Crystal & Symmetry & Case & Functional & Remark & Result \\
\hline
Co3Zn & R-3m & - & SevenNet-l3i5 (machine-learned potential) & - & incompressibility 171 GPa \\
tetragonal Bi2 Ca1 O6 & P4$_2$/mnm & point defect H$_{i}^{0}$, 36-atom supercell, elemental reference states & optB88-vdW & doubtful: it includes the strain energy of another functional's geometry & defect formation enthalpy ΔH$_f$ -1.56 eV \\
laurionite-type SrHOI & - & (110) surface, slab thickness = 9.2 Å & vdW-DF-cx & - & IP 5.46 eV \\
tetragonal As1 Te3 Y4 & I4/mmm & (100) surface, slab thickness = 6.0 Å & DFT (PBEsol) & - & specific surface energy 0.44 J/m2 \\
tetragonal Co3 La2 Ni1 Si4 & P-4m2 & - & r2SCAN meta-GGA & - & density of states within about 0.4 eV of the Fermi energy 0.604 states/eV per atom; spin polarisation near the Fermi level 16.45 %; maximum spin magnetic moment on a single atom 1.206 Bohr magnetons \\
orthorhombic Ge1 O8 Sn3 & Immm & (010) surface, slab thickness = 9.9 Å & MACE-MPA-0 (machine-learned potential) & - & specific surface energy 1.02 J/m2 \\
tetragonal Ru3 Si2 Zn1 & P4/mmm & (110) surface, slab thickness = 8.2 Å & r2SCAN meta-GGA & - & specific surface energy 2.04 J/m2 \\
tetragonal Cu4 S3 Tl1 & P4/mmm & point defect Cu$_{i}^{0}$, 32-atom supercell, elemental reference states & OFR2 & doubtful: it includes the strain energy of another functional's geometry & defect formation enthalpy ΔH$_f$ 0.48 eV \\
cubic Co3 Cr1 & Pm-3m & (111) surface, slab thickness = 4.0 Å & DFT (PBEsol) & doubtful & magnetization M 0.46 μB per atom \\
orthorhombic Cs1 Li2 Sb1 & Pmmn & point defect Vac$_{Li}^{0}$, 32 atoms/cell & r2SCAN+D3(BJ)-ATM & - & computed maximum gap around the Fermi energy 1.299 eV; computed highest occupied to lowest unoccupied eigenvalue gap 0.000 eV \\
monoclinic Pt2 S1 Te3 & C2/m & sheet, 1-layer & DFT-LDA & - & IP 4.81 eV \\
monoclinic Cu2 Ni1 Sn4 & C2/m & (001) surface, slab thickness = 10.3 Å & PET-OMat-S (machine-learned potential) & - & specific surface energy 0.66 J/m2 \\